Simulation summary

Crystal; Symmetry; Case; Functional; Result
orthorhombic TaTiSi₄; F222; (311)-oriented surface, slab: large; DFT (r2SCAN); H adsorption energy (r2SCAN) -0.35 eV
trigonal Al₂MgGe₂; P3̄m1; (0001)-oriented surface, slab: large; DFT (r2SCAN); "H adsorption energy (r2SCAN) -0.14 eV; N adsorption energy (r2SCAN) 0.09 eV; difference in adsorption energies (H minus N) at the r²SCAN level -0.23 eV"